a Si dangling bond (backed by two Si and one O) near the interface of SiO2 on Si(001) (model 3), 0.7 Å into the Si from interface 2, total charge 0, reaction: Si-H + HF → Si-F + H2
functional: r²SCAN+rVV10
remark: one path at one site in one model; an end point may not be fully relaxed; the path dips below its end; the products have a lower arrangement; not checked against measurements
back-reaction barrier, Eb,rev: 1.45 eV
EFS − EIS: -0.24 eV

cubic Y2O3, Ni_{Y} center, 6-fold O-coordinated Y site, mean distance 2.28 Å, total magnetic moment 1 μB for q = 0 and 2 μB for q = -1
functional: DFT (r2SCAN)
remark: this method missed its lab check
(-/0) defect level above the top of the valence band: 1.17 eV
(-/0) defect level below the bottom of the conduction band: 3.50 eV

clean β-Si3N4(10-10) surface, Al atom (in AlCl; bonded to Cl, and to 3 N of the surface) of reacted AlCl3 (split into AlCl (on N) and 2 × Cl (on Si)), θ = 0.76 nm⁻²
functional: HSE06 ΔSCF on r²SCAN+rVV10 geometries
remark: its lab check passed, but had no case like this; its calibration, in a metal, may not carry over; other products may be lower
Al 2p3/2 binding energy (referenced to the vacuum level of the adsorbate-free surface, calibrated to one measured line): 80.23 eV

hydroxylated monoclinic HfO2(-111) (2.3 terminal and 2.3 bridging OH per nm²) with OH replaced by F at 4.6 per nm², recoil ejection of Hf from the surface, outward normal kick, Hf site with 5 Hf-O and 2 Hf-F bonds to the surface, 1.19 Å down from the uppermost atom, 1.31 nm² surface cell at 0 K
functional: r²SCAN molecular dynamics
remark: not checked against measurements
residual outward E_trans of escaped HfF2O (est., E_recoil = 22.85 eV): 0.75 eV
residual outward E_trans of escaped HfF2O (est., E_recoil = 24.45 eV): 3.15 eV
residual outward E_trans of escaped HfF2O (est., E_recoil = 36.24 eV): 12.52 eV

cubic In2O3, Au_{In} center, charge +1, spin 1/2, on the In site with 6 O at a mean 2.18 Å, about Ci symmetry, nucleus: In with 6 O at 2.12 to 2.27 Å, 3.38 Å from the atom with the most spin, mean of 2 alike
functional: PBEsol on HSE06 geometries
remark: this charge is never the stable one; the isotropic part lacks core polarization
isotropic part of the ¹¹⁵In hyperfine interaction: -40.2 MHz
anisotropic ¹¹⁵In hyperfine interaction constant b (A∥ = a + 2b): 1.40 MHz

Mo (space group Im-3m), ordered alloy with Ti substituting for 1 of 16 Mo atoms, neutral Mo15Ti supercell, space group Pm-3m, uniaxial tension along [100], transverse stresses relaxed
functional: DFT (r2SCAN)
energy relative to the unstrained structure at 1% tensile strain: 1.8 meV per atom
energy relative to the unstrained structure at 2.5% tensile strain: 11.2 meV per atom
energy relative to the unstrained structure at 5% tensile strain: 42.7 meV per atom
energy relative to the unstrained structure at 7.5% tensile strain: 91.0 meV per atom
energy relative to the unstrained structure at 10% tensile strain: 152.0 meV per atom
energy relative to the unstrained structure at 12.5% tensile strain: 220.8 meV per atom

(01-12) surface of α-AlF3 at its hexacoordinate site, reaction Al(NMe3)2* + 3 F* → Al vacancy + AlF3(NMe3)2(g) at a top Al atom (originally bonded to 6 F), 1.92 nm² supercell
functional: rev-vdW-DF2//r²SCAN+rVV10
remark: not checked against measurements; a state may be metastable
desorption energy (E_des) of the etch product: 3.29 eV

Si(100)-(2×1):Cl with one Cl per dimer Si atom, recoil ejection of SiCl from the surface, kick 50° from the outward normal at a random open azimuth to the group SiCl as a whole, which has 3 Si-Si bonds to the surface and whose Si lies 1.94 Å below the highest atom, 1.18 nm² cell at 0 K, one trajectory after a recoil of 8.587 eV, the departing fragment being the kicked atoms with any ligands that hung on them, less any that have broken away
functional: r²SCAN molecular dynamics
remark: may be off, as the trajectory didn't conserve energy well
peak retarding force on the leaving fragment: 3.50 eV/Å
rise of the departing fragment at the maximum attractive force: 0.74 angstrom

Cu (space group Fm-3m), brittle cleavage along a (111) sheet of Sn solutes occupying Cu lattice sites, tin sheet concentration 2.01/nm², equivalent to 1 in every 9 primitive planar cells, neutral supercell, split at an interlayer distance of 2.06 Å
functional: PBEsol on rescaled r²SCAN geometries
remark: the same calculation in r2SCAN missed its lab check
E_seg per Sn atom (bulk → relaxed cleavage surface, negative values weaken cohesion): -1.45 eV
relative change in relaxed work of separation with respect to the pure crystal: -14.3 %

hydroxylated MgO(111), with 13.1 bridging OH per nm², after replacing 9.8 OH per nm² by Br, 0.92 nm² cell
functional: r²SCAN+rVV10
remark: a rebuilt layer, which a real surface needn't reach
change in the vacuum level from the unmodified surface, with potentials aligned deep in the slab: 4.32 eV

monoclinic Ga2O3, Al_{Ga}-Ca_{Ga} pair, charge +1, spin 1, on the Ga site with 6 O at a mean 2.00 Å and the Ga site with 6 O at a mean 2.00 Å, about C1 symmetry, nucleus: Ga with 6 O at 1.93 to 2.07 Å, 2.07 Å from the atom with the most spin
functional: hybrid DFT (HSE06)
nuclear quadrupole coupling constant (NQCC) of gallium-69: 15.7 MHz
quadrupole asymmetry parameter: 0.52
local spin population from Voronoi analysis: -0.005 electrons
net s-electron spin within the atom's projector augmented-wave sphere: -0.003 electrons
integrated p spin density inside the atomic PAW sphere: -0.005 electrons

α-cristobalite SiO2(101) with 4.9 single silanols per nm², band of the O-H stretch of hydrogen-bonded OH bonded to Si (the highest in wavenumber of 3 such; one mode per cell) at the reacting site after the step O-SiMe3* + Sn(NMe2)4 → O-Sn(NMe2)3* + SiMe3(NMe2) (earlier: SiMe3(NMe2) binds at O-H and loses NMe2 as HNMe2), 1.6 nm² cell
functional: r²SCAN+rVV10
remark: such values missed their lab check in r2SCAN+rVV10; the product may have lower forms
harmonic vibrational wavenumber ν̃: 3599 1/cm
harmonic frequency ω of the deuterated analog (D for H): 2622 1/cm

antipolar orthorhombic (Pbca) HfO2 co-doped with 6.25 cat.% Y and 6.25 cat.% Ta, epitaxially strained to the (001) plane of the polar phase at +2% biaxial strain, in its own lowest-energy orientation, single Hf28Y2Ta2O64 SQS
functional: r²SCAN+rVV10
remark: not checked against measurements
pseudocubic lattice parameter, shortest axis: 4.927 angstrom
intermediate pseudocubic lattice constant: 5.131 angstrom
longest pseudocubic lattice parameter: 5.343 angstrom

a single Zr adatom at an A step (with a square microfacet) of Os(0001)
functional: DFT (PBEsol)
remark: the same calculation in r2SCAN+rVV10 missed its lab check on barriers
hop barrier on the terrace at the top of the step: 0.385 eV
energy barrier for hops parallel to the step, at its lower edge: 0.731 eV
activation energy for hopping down over the step edge, starting at the upper edge: 0.742 eV
additional step-edge barrier for hopping down, taken as descent saddle energy minus terrace saddle energy: 0.727 eV
interlayer diffusion barrier by the exchange (push-out) mechanism, from the upper step edge: 1.033 eV
ΔEES for the exchange mechanism, ETS(descent) − ETS(terrace): 1.018 eV

Hf (space group P63/mmc), solute Mo atoms
functional: optB86b-vdW on r²SCAN geometries
remark: the same calculation in r2SCAN missed its lab check on differences between solutes
equilibrium vacancy-mechanism diffusion activation energy Q, measured from its lowest-energy site: 2.81 eV

wz-CdS (P6_3mc) with 2.78% Cl substitution on the S sublattice, 5.5×10²⁰ cm⁻³, neutral dopants in a periodic supercell, lattice constants fixed at the undoped r2SCAN+rVV10 values, without SOC
functional: TASK on r²SCAN geometries
remark: the same calculation in HSE06 missed its lab check
calculated Δ(EC − EV) of the pristine host with the same density n of jellium-compensated electrons: -0.049 eV
optical band gap widening (undoped host, same electron concentration, jellium background): 0.926 eV
optical effective mass for the same electron doping modelled by a uniform neutralising background instead of dopants: 0.394 m0
unscreened plasma energy ħω_p of the undoped host at the same electron density in jellium: 1.39 eV